DFT results

| Crystal | Case | Theory | Remark | Result |
|---|---|---|---|---|
| a-(SiO2)0.91(BaO)0.09 | - | r2SCAN+rVV10 | a learned potential made the glass; this method failed its lab check; its conductivities tend to be low | Allen–Feldman thermal conductivity κ_AF at T = 100 K 0.414 W/mK; Allen–Feldman thermal conductivity κ_AF at T = 150 K 0.575 W/mK; Allen–Feldman thermal conductivity κ_AF at T = 200 K 0.689 W/mK; Allen–Feldman thermal conductivity κ_AF at T = 250 K 0.772 W/mK; Allen–Feldman thermal conductivity κ_AF at T = 400 K 0.923 W/mK; Allen–Feldman thermal conductivity κ_AF at T = 500 K 0.978 W/mK |
| a-Si45N30C25 (2.381 g/cm3) | - | r2SCAN meta-GGA | a learned potential made the glass | static dielectric constant 9.102 |
| a-Ga9Ge6Si18Se67 (at.%) | - | r2SCAN with HSE06's shift | a learned potential made the glass; this method failed a lab check: Tauc gap, between like materials | computed optical band gap (Tauc) 1.937 eV |
| amorphous Hf57La43 oxynitride with 39% N | - | r2SCAN+rVV10 | a learned potential made the glass | Born effective charge averaged over Hf atoms 4.49 e; Born effective charge averaged over La atoms 4.22 e; Born effective charge averaged over N atoms -3.27 e; Born effective charge averaged over O atoms -2.72 e |
| a-(HfO2)0.5(WO3)0.27(BaO)0.23 | - | r2SCAN+rVV10 | a learned potential made the glass | mass density 7.37 g/cm³ |
| amorphous Ni57Ta43 alloy (at.%) | - | r2SCAN meta-GGA | a learned potential made the glass; not converged | Seebeck coefficient at 300 K 1.2 uV/K |
| a-N57.14Si42.86 | substitutional platinum impurity at the silicon site | HSE06 hybrid DFT | this method missed its lab check in oxides; a learned potential made the glass; often inside a band | 1σ site-to-site variation in the vertical trap level above E_V, charge state change -2 to -3 0.43 eV |
| a-(PbO)0.541(BaO)0.378(Bi2O3)0.081 | - | r2SCAN+rVV10 | a learned potential made the glass | harmonic heat capacity at 100 K 0.145 J g⁻¹ K⁻¹; harmonic heat capacity at 150 K 0.181 J g⁻¹ K⁻¹; harmonic heat capacity at 200 K 0.204 J g⁻¹ K⁻¹; harmonic heat capacity at 250 K 0.219 J g⁻¹ K⁻¹; harmonic heat capacity at 300 K 0.229 J g⁻¹ K⁻¹; harmonic heat capacity at 400 K 0.241 J g⁻¹ K⁻¹ |
| a-Ge26Te74 (at.%) | - | r2SCAN with HSE06's shift | a learned potential made the glass; this method failed a lab check: Tauc gap, between like materials | computed optical band gap (Tauc) 0.604 eV |
| a-(Al2O3)0.5(La2O3)0.5 | - | r2SCAN with HSE06's shift | a learned potential made the glass | computed optical band gap (Tauc) 5.557 eV; refractive index at 633 nm 1.903 |
| a-Si (2.285 g/cm3) | - | r2SCAN+rVV10 | a learned potential made the glass | harmonic heat capacity at 500 K 0.821 J g⁻¹ K⁻¹; harmonic heat capacity at 600 K 0.840 J g⁻¹ K⁻¹ |
| a-Ge32As33Te35 (at.%) | - | r2SCAN+rVV10 | a learned potential made the glass | mass density 5.281 g/cm³; Young modulus 30.399 GPa; ⟨CN⟩ 2.993; avg. bond length 2.582 Å; formation energy per atom (E_form) 0.086 eV per atom |
| a-Ge25Sb14Te6Se55 (at.%) | - | r2SCAN+rVV10 | a learned potential made the glass; this method failed its lab check; its conductivities tend to be low | Allen–Feldman thermal conductivity κ_AF at T = 100 K 0.141 W/mK; Allen–Feldman thermal conductivity κ_AF at T = 150 K 0.150 W/mK; Allen–Feldman thermal conductivity κ_AF at T = 200 K 0.153 W/mK; Allen–Feldman thermal conductivity κ_AF at T = 250 K 0.155 W/mK; Allen–Feldman thermal conductivity κ_AF at T = 400 K 0.157 W/mK; Allen–Feldman thermal conductivity κ_AF at T = 500 K 0.157 W/mK |
| a-(Al2O3)0.418(HfO2)0.582 | - | r2SCAN+rVV10 | a learned potential made the glass | Cahill minimum lattice thermal conductivity at 300 K 1.2 W/mK; Cahill-Pohl minimum thermal conductivity at high temperature 1.4 W/mK; longitudinal sound velocity 5.96 km/s; transverse sound velocity 3.18 km/s |
| amorphous B62La24Si7Ti7 oxide | - | r2SCAN meta-GGA | a learned potential made the glass | static dielectric constant 9.740 |
| a-As33Sb32Te35 (at.%) | - | r2SCAN+rVV10 | a learned potential made the glass | harmonic heat capacity at 500 K 0.228 J g⁻¹ K⁻¹; harmonic heat capacity at 600 K 0.228 J g⁻¹ K⁻¹ |
| a-Ge30As39Se31 (at.%) | - | r2SCAN+rVV10 | a learned potential made the glass | Born effective charge averaged over As atoms -0.11 e; Born effective charge averaged over Ge atoms 1.86 e; Born effective charge averaged over Se atoms -1.66 e |
| a-Hf0.65Al0.2Si0.15O0.76N0.76 | - | r2SCAN+rVV10 | a learned potential made the glass | harmonic heat capacity at 500 K 0.366 J g⁻¹ K⁻¹; harmonic heat capacity at 600 K 0.382 J g⁻¹ K⁻¹ |
| amorphous 38.7Si3N4·61.3AlN | - | r2SCAN+rVV10 | a learned potential made the glass | mass density 3.07 g/cm³ |
| a-(Ta2O5)0.48(Al2O3)0.146(ZrO2)0.293(BaO)0.081 | - | r2SCAN+rVV10 | a learned potential made the glass | harmonic heat capacity at 500 K 0.408 J g⁻¹ K⁻¹; harmonic heat capacity at 600 K 0.423 J g⁻¹ K⁻¹ |
| amorphous La51Si49 oxide | - | a learned potential | - | mass density 4.608 g/cm³; number density 67.690 atoms/nm³; ⟨CN_cation⟩ 5.710 |
| a-In2O3–SnO2–Ga2O3 (39.6 mol% In2O3, 50.7 mol% SnO2, 9.7 mol% Ga2O3) | - | r2SCAN+rVV10 | a learned potential made the glass | harmonic heat capacity at 100 K 0.165 J g⁻¹ K⁻¹; harmonic heat capacity at 150 K 0.241 J g⁻¹ K⁻¹; harmonic heat capacity at 200 K 0.300 J g⁻¹ K⁻¹; harmonic heat capacity at 250 K 0.344 J g⁻¹ K⁻¹; harmonic heat capacity at 300 K 0.375 J g⁻¹ K⁻¹; harmonic heat capacity at 400 K 0.415 J g⁻¹ K⁻¹ |
| a-In2O3–Ga2O3–ZnO (46.7 mol% In2O3, 20 mol% Ga2O3, 33.3 mol% ZnO) | - | r2SCAN+rVV10 | a learned potential made the glass | Cahill minimum lattice thermal conductivity at 300 K 0.90 W/mK; Cahill-Pohl minimum thermal conductivity at high temperature 1.0 W/mK; longitudinal sound velocity 4.95 km/s; transverse sound velocity 2.49 km/s |
| a-Si0.75Al0.25O0.732N0.762 | - | r2SCAN+rVV10 | a learned potential made the glass | ε_∞ 3.24; static dielectric constant 7.15 |
| a-(Al2O3)0.504(HfO2)0.256(MgO)0.241 | - | r2SCAN meta-GGA | a learned potential made the glass | static dielectric constant 10.913 |
| amorphous Ge24As10Sb8Te58 | - | r2SCAN+rVV10 | a learned potential made the glass; its conductivities tend to be high | Cahill minimum lattice thermal conductivity at 300 K 0.26 W/mK; Cahill-Pohl minimum thermal conductivity at high temperature 0.27 W/mK; longitudinal sound velocity 2.34 km/s; transverse sound velocity 1.28 km/s |
| a-(GeO2)0.42(TiO2)0.318(Al2O3)0.136(SiO2)0.125 | - | r2SCAN+rVV10 | a learned potential made the glass | mass density 3.640 g/cm³; Young modulus 87.046 GPa; ⟨CN_cation⟩ 4.610; avg. bond length 1.809 Å; formation energy per atom (E_form) -2.608 eV per atom |
| a-As16Te6Se78 (at.%) | - | r2SCAN with HSE06's shift | a learned potential made the glass; this method failed a lab check: Tauc gap, between like materials | computed optical band gap (Tauc) 1.272 eV |
| a-Si0.73Al0.27O0.607N0.839 | - | r2SCAN+rVV10 | a learned potential made the glass | mass density 2.94 g/cm³ |
| amorphous Zr51Y49 | - | r2SCAN meta-GGA | a learned potential made the glass; some cells are partly ordered; not converged | Seebeck coefficient at 300 K 2.7 uV/K |
| a-Sb32Te68 (at.%) | - | r2SCAN+rVV10 | a learned potential made the glass | harmonic heat capacity at 500 K 0.197 J g⁻¹ K⁻¹; harmonic heat capacity at 600 K 0.197 J g⁻¹ K⁻¹ |
| amorphous La2Hf2O7 | O vacancy | HSE06 hybrid DFT | this method missed its lab check; a learned potential made the glass | 1σ site-to-site variation in the vertical trap level above E_V, charge state change +2 to +1 0.12 eV; 1σ site-to-site variation in the vertical trap level above E_V, charge state change +1 to +2 0.31 eV; 1σ site-to-site variation in the vertical trap level above E_V, charge state change +1 to 0 0.26 eV; 1σ site-to-site variation in the vertical trap level above E_V, charge state change 0 to +1 0.35 eV; 1σ site-to-site variation in the vertical trap level above E_V, charge state change -1 to 0 0.28 eV; 1σ site-to-site variation in the vertical trap level above E_V, charge state change -2 to -1 0.28 eV |